r2SCAN meta-GGA predicts that Al and P on each other's sites in zinc-blende AlP [F-43m] (charge: 0) has an energy to exchange two nearby atoms of 5.32 eV. HSE06 hybrid DFT predicts that ScInAs2O8(101) [I-4m2] (Sc termination above 2 O, from the bulk band edges) has an electron affinity of 3.04 eV.